Simulation summary

Q: What does PBEsol ΔSCF on r²SCAN+rVV10 geometries give for a surface W atom (bonded to 10 W, and to Si of the adsorbate; level with the adsorbate-free surface's top heavy atom) beside reacted SiMe3Cl (split into C3H9Si (on W) and Cl (on W)) on bare W(110) (coverage 0.88 per nm²) (remark: its lab check passed, but had no case like this; other products may be lower)?
A: The core-level W 4f7/2 binding energy (from the Fermi level, calibrated to one measured line) is 31.08 eV and the core-level W 4f7/2 binding-energy shift (relative to the substrate's own line) is -0.31 eV.

Task: estimate the r²SCAN ΔSCF result for the mean line of the regular W atoms inside the electrode in a stack of amorphous SiO2 between W(110) electrodes with 1.8 more O per nm² (remark: one small model of the interface; the stack has a lower, rebuilt form).
Answer: core-level W 4f7/2 binding energy (from the Fermi level, calibrated to one measured line) 31.11 eV

Q: What does r²SCAN ΔSCF on r²SCAN+rVV10 geometries give for a W atom (in Cl4W; bonded to 4 Cl, and to Si and 2 Ni of the surface) of reacted WCl6 (split into Cl4W (on Ni and Si) and 2 × Cl (on Si)) on clean (010)-oriented NiSi surface (Pnma convention, b shorter than a and c) (areal coverage of 0.89 per square nanometer) (remark: its lab check passed, but had no case like this; the thin slab distorts; the surface is metastable, as it has a lower form; its calibration, in a metal, may not carry over; other products may be lower; less sure for a transition metal in a compound)?
A: The core-level W 4f7/2 binding energy (from the Fermi level, calibrated to one measured line) is 32.28 eV.

Q: What does r²SCAN ΔSCF on r²SCAN+rVV10 geometries give for a W atom (bonded to 6 F, and to Ru of the surface) of intact adsorbed WF6 on bare Ru(0001) (coverage 0.99 per nm²) (remark: its lab check passed, but had no case like this; its calibration, in a metal, may not carry over; less sure for a transition metal in a compound)?
A: The core-level W 4f7/2 binding energy (from the Fermi level, calibrated to one measured line) is 34.04 eV.

Task: estimate the r²SCAN ΔSCF result for a W atom (bonded to 13 W at 2.68 to 3.38 Å; 1.6 Å into the electrode from the electrode's outer plane that the polarization points away from) in a stack of orthorhombic Hf₀.₅Zr₀.₅O₂ sandwiched between W(001) electrodes with 6.0 additional O atoms/nm² (remark: atoms' shifts narrowly missed their lab check; one small model of the interface; the stack has a lower, rebuilt form).
Answer: core-level W 4f7/2 binding energy (from the Fermi level, calibrated to one measured line) 30.87 eV and core-level W 4f binding-energy shift (relative to the mean line inside the electrode) -0.11 eV

Task: estimate the RPBE ΔSCF on r²SCAN+rVV10 geometries result for a W atom (in Cl4W; bonded to 4 Cl, and to 2 Ru and 2 Al of the surface) of reacted WCl6 (split into Cl4W (on Al and Ru) and 2 × Cl (on Al and Ru)) on bare RuAl(110) (coverage 1.00 per nm²) (remark: its lab check passed, but had no case like this; its calibration, in a metal, may not carry over; other products may be lower; less sure for a transition metal in a compound).
Answer: core-level W 4f7/2 binding energy (from the Fermi level, calibrated to one measured line) 32.55 eV

Q: What does RPBE ΔSCF on r²SCAN+rVV10 geometries give for a W atom (bonded to 6 C) of intact adsorbed W(CO)6 on bare Cu(111) (coverage 1.14 per nm²) (remark: its lab check passed, but had no case like this; its calibration, in a metal, may not carry over; at best metastable, as a reacted form is lower; less sure for a transition metal in a compound)?
A: The core-level W 4f7/2 binding energy (from the Fermi level, calibrated to one measured line) is 31.92 eV.

Q: What does PBEsol ΔSCF on r²SCAN geometries give for a W atom (bonded to 1 O at 2.04 Å and 10 W at 2.71 to 3.18 Å; bonded to the added O; 4.4 Å into the electrode from the electrode's outer plane) at interstitial O (3.5 Å into the electrode from the electrode's outer plane) in a stack of (010)-oriented monoclinic HfO₂ between (110)-oriented tungsten electrodes with an additional 5.6 oxygen atoms per square nanometre (remark: atoms' shifts narrowly missed their lab check; one small model of the interface)?
A: The core-level W 4f7/2 binding energy (from the Fermi level, calibrated to one measured line) is 31.34 eV, the core-level W 4f binding-energy shift (relative to the mean line inside the electrode without the defect) is 0.20 eV, the initial-state part of the W 4f shift (relative to the mean line inside the electrode without the defect) is 0.29 eV and the final-state (screening) part of the W 4f shift (relative to the mean line inside the electrode without the defect) is -0.09 eV.